According to LDA, Ti3FeAl3Si2 (P-62m, no. 189) has a formation energy of -0.57 eV per atom.
According to HSE06, ordered MgAl1.5Ga0.5Te4 (C2, no. 5) has a formation energy of -0.69 eV per atom.
According to AM05, Sn2GeSe4 (C2/m, no. 12) (remark: doubtful: it includes the strain energy of another functional's geometry) has a formation energy of -0.31 eV per atom.
According to SevenNet-l3i5 (machine-learned potential), Y2IrNiAl (Imm2) has a formation energy of -0.77 eV per atom.